Computed values

* trigonal In3Sb2 [P-3m1, trigonal], (10-10) surface plane, 17.0 Å thick: MGGAC near-Fermi-level density of states (DOS, window half-width ≈ 0.2 eV) 0.185 states/eV per atom
* tetragonal MoPd3 [I4/mmm, tetragonal], (1 0 0) surface plane, 3.8 Å thick: HSE06 hybrid DFT near-Fermi-level density of states (DOS, window half-width ≈ 0.2 eV) 0.403 states/eV per atom
* Mn2Hg5, (100)-oriented slab, around 10 angstroms thick, outermost mercury swapped out for gold: GGA-PBEsol near-Fermi-level density of states (DOS, window half-width ≈ 0.2 eV) 0.590 states/eV per atom, spin polarization ratio near the Fermi energy -33.93 %, maximum local spin moment 3.932 Bohr magnetons
* orthorhombic Mg3WN3 [Cmcm, orthorhombic], (0 0 1) surface plane, 8.9 Å thick: r2SCAN meta-GGA near-Fermi-level density of states (DOS, window half-width ≈ 0.2 eV) 0.266 states/eV per atom
* Rh4InSn6 [I-42m], (001) surface, 14.5 Å film: r2SCAN meta-GGA (remark: doubtful) near-Fermi-level density of states (DOS, window half-width ≈ 0.2 eV) 0.357 states/eV per atom
* Sc5Si2Te2, (001)-oriented slab, about 11 Å thick, orientation given in the ordered crystal's axes, with lanthanum in place of the outermost scandium: optPBE-vdW near-Fermi-level density of states (DOS, window half-width ≈ 0.2 eV) 0.967 states/eV per atom
* tetragonal TiRhPtZn [I-4m2, tetragonal], (1 0 0) surface plane, 4.0 Å thick: r2SCAN meta-GGA near-Fermi-level density of states (DOS, window half-width ≈ 0.2 eV) 0.640 states/eV per atom
* monoclinic Sc2Zr3Ni2 [C2/m, monoclinic]: r2SCAN meta-GGA near-Fermi-level density of states (DOS, window half-width ≈ 0.2 eV) 1.003 states/eV per atom